r²SCAN on HSE06 geometries gives C on Al's site next to Ga on Al's site in alpha-Al2O3 (space group R-3c) (charge 0, spin 1/2, about C1 symmetry, nucleus: O with 4 Al at 1.84 to 1.97 Å, 2.57 Å from the atom with the most spin) (remark: this charge is never the stable one; in a test radical the isotropic part was over 25% off the all-electron value) an isotropic ¹⁷O hyperfine coupling a of -7.65 MHz and an axial ¹⁷O hyperfine coupling b (A∥ = a + 2b) of -2.94 MHz.
PBEsol on HSE06 geometries gives vanadium (V, which isn't a vacancy) on Zr's site in monoclinic ZrO2 (space group P21/c) (charge +2, spin 1/2, about C1 symmetry, nucleus: O with 1 V at 1.85 Å and 3 Zr at 2.32 to 2.89 Å, 2.42 Å from the atom with the most spin) (remark: a lower, rearranged state exists) an isotropic ¹⁷O hyperfine coupling a of -15.5 MHz, an axial ¹⁷O hyperfine coupling b (A∥ = a + 2b) of -20.2 MHz, a quadrupole coupling eQVzz/h of ¹⁷O of 2.06 MHz and a net spin on the atom (in its Voronoi cell) of 0.134 electrons.
DD-PBE0 on HSE06 geometries predicts that Rh incorporated on the Ga sublattice (Rh<sub>Ga</sub>) in monoclinic Ga1 In1 O4 Zn1 (space group P2/m) (Ga and Zn ordered in rows, charge -1, spin 1/2, about Cs symmetry, nucleus: O with 1 Ga at 1.81 Å, 2 Zn at 1.95 to 2.19 Å and 1 Rh at 2.09 Å, 2.09 Å from the atom with the most spin, mean of 2 alike) has an isotropic ¹⁷O hyperfine coupling a of -1.43 MHz, an axial ¹⁷O hyperfine coupling b (A∥ = a + 2b) of -5.16 MHz, a quadrupole coupling eQVzz/h of ¹⁷O of 4.11 MHz and a net spin on the atom (in its Voronoi cell) of 0.028 electrons.
DD-PBE0 on HSE06 geometries predicts that Na incorporated on the Mg sublattice next to Ti incorporated on the Mg sublattice (Na<sub>Mg</sub>–Ti<sub>Mg</sub>) in periclase (MgO) (charge -1, spin 1, about C2v symmetry, nucleus: O with 5 Mg at 2.07 to 2.13 Å and 1 Ti at 2.17 Å, 2.17 Å from the atom with the most spin, mean of 2 alike) has an isotropic ¹⁷O hyperfine coupling a of 1.17 MHz, an axial ¹⁷O hyperfine coupling b (A∥ = a + 2b) of -1.70 MHz and a net spin on the atom (in its Voronoi cell) of 0.030 electrons.
DD-PBE0 on HSE06 geometries predicts that Rh incorporated on the Hf sublattice (Rh<sub>Hf</sub>) in baddeleyite-type HfO<sub>2</sub> (charge 0, spin 1/2, about C1 symmetry, nucleus: O with 3 Hf at 2.08 to 2.13 Å, 2.67 Å from the atom with the most spin) has an isotropic ¹⁷O hyperfine coupling a of -19.0 MHz, an axial ¹⁷O hyperfine coupling b (A∥ = a + 2b) of -10.7 MHz, a quadrupole coupling eQVzz/h of ¹⁷O of 0.99 MHz and a net spin on the atom (in its Voronoi cell) of 0.064 electrons.
r²SCAN on HSE06 geometries predicts that Cu incorporated on the Zn sublattice next to In incorporated on the Zn sublattice (Cu<sub>Zn</sub>–In<sub>Zn</sub>) in B4 ZnO (charge +1, spin 1/2, about C1 symmetry, nucleus: O with 4 Zn at 1.96 to 1.97 Å, 5.03 Å from the atom with the most spin) (remark: in a test radical the isotropic part was over 25% off the all-electron value) has an isotropic ¹⁷O hyperfine coupling a of -1.90 MHz and an axial ¹⁷O hyperfine coupling b (A∥ = a + 2b) of -1.04 MHz.
HSE06 predicts that W incorporated on the Ge sublattice (W<sub>Ge</sub>) in rutile GeO<sub>2</sub> (charge +1, spin 1/2, about D2h symmetry, nucleus: O with 2 Ge at 1.89 to 1.94 Å and 1 W at 1.94 Å, 1.94 Å from the atom with the most spin, mean of 4 alike) has an isotropic ¹⁷O hyperfine coupling a of 4.57 MHz, an axial ¹⁷O hyperfine coupling b (A∥ = a + 2b) of -2.89 MHz, a quadrupole coupling eQVzz/h of ¹⁷O of 4.13 MHz, a field-gradient asymmetry η of 0.83, a net spin on the atom (in its Voronoi cell) of 0.031 electrons and a net s spin on the atom (in its PAW sphere) of -0.001 electrons.
r²SCAN on HSE06 geometries gives Fe incorporated on the Ga sublattice next to Zn incorporated on the Ga sublattice (Fe<sub>Ga</sub>–Zn<sub>Ga</sub>) in β-Ga<sub>2</sub>O<sub>3</sub> (charge +2, spin 3, on the Ga site with 4 O at a mean 1.84 Å and the Ga site with 6 O at a mean 2.00 Å, about C1 symmetry, nucleus: O with 2 Ga at 1.82 to 1.96 Å and 1 Fe at 1.98 Å, 1.98 Å from the atom with the most spin) (remark: the ground state is unsure; in a test radical the isotropic part was over 25% off the all-electron value) an isotropic ¹⁷O hyperfine coupling a of -15.8 MHz and an axial ¹⁷O hyperfine coupling b (A∥ = a + 2b) of -2.35 MHz.
r²SCAN on HSE06 geometries predicts that Al on Zr's site next to W on Hf's site in HfZrO4 (space group Pc) (polar orthorhombic phase, Hf and Zr in alternate (001) planes, charge +2, spin 1/2, about C1 symmetry, nucleus: O with 1 W at 1.97 Å and 2 Zr at 2.09 to 2.39 Å, 2.7 Å from the atom with the most spin) (remark: in a test radical the isotropic part was over 25% off the all-electron value) has an isotropic ¹⁷O hyperfine coupling a of -10.1 MHz and an axial ¹⁷O hyperfine coupling b (A∥ = a + 2b) of -8.48 MHz.
PBEsol on HSE06 geometries gives Co incorporated on the Ti sublattice (Co<sub>Ti</sub>) in rutile (TiO<sub>2</sub>) (charge 0, spin 1/2, about C1 symmetry, nucleus: O with 3 Ti at 1.94 to 1.96 Å, 4.05 Å from the atom with the most spin) (remark: a lower, rearranged state exists) an isotropic ¹⁷O hyperfine coupling a of -0.26 MHz, an axial ¹⁷O hyperfine coupling b (A∥ = a + 2b) of -0.94 MHz, a quadrupole coupling eQVzz/h of ¹⁷O of 1.09 MHz and a net spin on the atom (in its Voronoi cell) of 0.005 electrons.
DD-PBE0 on HSE06 geometries predicts that C incorporated on the Si sublattice next to Zr incorporated on the Si sublattice (C<sub>Si</sub>–Zr<sub>Si</sub>) in low quartz (SiO<sub>2</sub>) (charge -1, spin 1/2, about C1 symmetry, nucleus: O with 1 C at 1.31 Å and 1 Zr at 2.00 Å, 1.31 Å from the atom with the most spin) (remark: a lower, rearranged state exists) has an isotropic ¹⁷O hyperfine coupling a of -71.7 MHz, an axial ¹⁷O hyperfine coupling b (A∥ = a + 2b) of -17.0 MHz, a quadrupole coupling eQVzz/h of ¹⁷O of -7.97 MHz and a net spin on the atom (in its Voronoi cell) of 0.093 electrons.
DD-PBE0 on HSE06 geometries gives Cr incorporated on the Ti sublattice (Cr<sub>Ti</sub>) in tetragonal SrTiO<sub>3</sub> (charge +1, spin 1/2, about C1 symmetry, nucleus: O with 1 Cr at 1.78 Å, 1 Ti at 2.13 Å and 3 Sr at 2.70 to 2.80 Å, 1.78 Å from the atom with the most spin, mean of 2 alike) (remark: some of the distortion may be the host's own) an isotropic ¹⁷O hyperfine coupling a of -2.46 MHz, an axial ¹⁷O hyperfine coupling b (A∥ = a + 2b) of -13.6 MHz, a quadrupole coupling eQVzz/h of ¹⁷O of -3.80 MHz and a net spin on the atom (in its Voronoi cell) of 0.054 electrons.
r²SCAN on HSE06 geometries predicts that Ge incorporated on the Y sublattice next to N incorporated on the O sublattice (Ge<sub>Y</sub>–N<sub>O</sub>) in cubic Y<sub>2</sub>O<sub>3</sub> (charge -1, spin 1/2, on the Y site with 6 O at a mean 2.28 Å, about C1 symmetry, nucleus: O with 3 Y at 2.13 to 2.22 Å, 2.98 Å from the atom with the most spin) (remark: this charge is never the stable one; in a test radical the isotropic part was over 25% off the all-electron value) has an isotropic ¹⁷O hyperfine coupling a of -37.4 MHz and an axial ¹⁷O hyperfine coupling b (A∥ = a + 2b) of -7.78 MHz.
PBEsol on HSE06 geometries predicts that B incorporated on the Si sublattice next to B incorporated on the Si sublattice (B<sub>Si</sub>–B<sub>Si</sub>) in orthorhombic N2 O1 Si2 (space group Cmc2<sub>1</sub>) (charge -1, spin 1/2, about C1 symmetry, nucleus: O with 2 Si at 1.62 to 1.63 Å, 2.82 Å from the atom with the most spin) has an isotropic ¹⁷O hyperfine coupling a of -2.56 MHz, an axial ¹⁷O hyperfine coupling b (A∥ = a + 2b) of -3.46 MHz, a quadrupole coupling eQVzz/h of ¹⁷O of -5.14 MHz and a net spin on the atom (in its Voronoi cell) of 0.019 electrons.
PBEsol on HSE06 geometries gives La incorporated on the Hf sublattice next to a Si antisite on the Hf site (La<sub>Hf</sub>–Si<sub>Hf</sub>) in tetragonal Hf1 O4 Si1 (space group I4<sub>1</sub>/amd) (charge -2, spin 1/2, about C1 symmetry, nucleus: O with 2 Si at 1.64 to 1.77 Å and 1 La at 2.41 Å, 1.77 Å from the atom with the most spin) an isotropic ¹⁷O hyperfine coupling a of -43.9 MHz, an axial ¹⁷O hyperfine coupling b (A∥ = a + 2b) of -8.45 MHz, a quadrupole coupling eQVzz/h of ¹⁷O of -4.76 MHz and a net spin on the atom (in its Voronoi cell) of 0.056 electrons.
DD-PBE0 on HSE06 geometries gives an oxygen divacancy (V<sub>O</sub>–V<sub>O</sub>) in tetragonal O4 Si1 Zr1 (space group I4<sub>1</sub>/amd) (charge -1, spin 1/2, about C2 symmetry, nucleus: O with 1 Si at 1.61 Å and 2 Zr at 2.21 to 2.24 Å, 2.24 Å from the atom with the most spin, mean of 2 alike) (remark: this charge is never the stable one) an isotropic ¹⁷O hyperfine coupling a of 3.68 MHz, an axial ¹⁷O hyperfine coupling b (A∥ = a + 2b) of -1.80 MHz and a net spin on the atom (in its Voronoi cell) of 0.034 electrons.